Calculated properties

aqueous [Mn(C2H4NO2)(H2O)4]⁺, octahedral, sextet, ligand bound by 1 amine N and 1 carboxyl O; ligand, in any protonation state: glycinate / ωB97M-V/SMD//B3LYP-D4 with no outer waters / Wiberg bond order from Mn to the ligand's carboxyl O 0.20 / Wiberg bond order from Mn to the ligand's amine N 0.18 / lowest Wiberg bond order from Mn to water 0.14 / highest Wiberg bond order from Mn to water 0.15